First-principles data

r2SCAN+rVV10 predicts that an isolated slab with 6 metal-atom layers built from bulk ferroelectric Pca21 Hf0.5Zr0.5O2 in the (100) orientation (polar axis c, Hf and Zr in alternate planes, 1×2 cell, bare, doped with 1 Ba for Hf and 1 O vacancy per 51 Å² cell, dopants in the second cation layer at the face with the lower vacuum level before doping) (remark: not checked against measurements; includes a lasting rearrangement of the host) has a solution energy (taking up rock-salt BaO and giving off monoclinic HfO2) of 0.859 eV per Ba and a change on doping in the vacuum-level step (face with the higher vacuum level before doping minus face with the lower vacuum level before doping) of 0.32 eV.